DFT results

We ran DFT (PBEsol) on Nb2Ti3Cu4 (space group P-3m1) (remark: without LO-TO splitting) and found that its top zone-centre optical mode is 246 1/cm.